Calculated properties

| crystal | symmetry | case | functional | remark | result |
|---|---|---|---|---|---|
| Mo-Ir-Al compound MoIr2Al | P4/mmm, tetragonal | - | hybrid DFT (HSE06) | without LO-TO splitting | highest phonon wavenumber at q = 0 (without LO–TO splitting) 385 cm-1 |
| Hf-Ti-Au compound HfTiAu2 | P4mm, tetragonal | biaxial ε_∥ = -2.25%, (001) plane | PET-MAD-S 1.6 (machine-learned potential) | - | wavenumber of the lowest-lying optical phonon at the Brillouin zone centre (negative if imaginary) 100.3 cm-1 |
| NbAl3 (niobium trialuminide) | P4/mmm, tetragonal | - | DFT (r2SCAN) | - | incompressibility 115 GPa |
| InGa5N5As | P3m1 | - | DFT (PBEsol) | - | E_f -0.25 eV atom⁻¹ |
| SrCa3N2F2 | R-3m, rhombohedral | - | PET-MAD-S 1.6 (machine-learned potential) | - | E_f -2.21 eV atom⁻¹ |
| InAl2SbAs2 | Cm, monoclinic | - | revTPSS | - | average electron effective mass 0.08 m_0 |
| Mg2CdBN3 | P6_3/mmc, hexagonal | - | hybrid DFT (HSE06) | - | computed band-gap energy 0.73 eV |
| CaS2 (calcium disulfide) | I4/mcm, tetragonal | - | GLLB-SC | - | computed E_g^dir 3.365 eV |